Compound & Symmetry & Case & Theory & Result \\
\hline
gamma′-GaSe & R-3m & two-dimensional structure, 2-layer slab & r2SCAN+D3(BJ) & average nearest-neighbour interatomic distance 2.442 Å; vertical height h between the lowest and highest atoms 12.74 Å; average interlayer distance d 8.007 Å \\
tetragonal CoSn$_{2}$ & I4/mcm & Pd substituting for Co (Pd$_\text{Co}$), 1 of 8 replaced & GGA-PBEsol & substitutional energy -0.69 eV \\